| Formula | Symmetry | Method | Electron band mass [m0] |
|---|---|---|---|
| KGaS2 (potassium thiogallate) | I4/mcm, tetragonal | HISS | 0.42 |
| AgZnAsO4 | I-4, tetragonal | DFT-PBEsol | 0.33 |
| Mg2CdZnTe4 | P-4m2, tetragonal | DFT-HSE06 | 0.15 |
| Ba2SnS3 | P-3m1, trigonal | DFT (LDA) | 0.33 |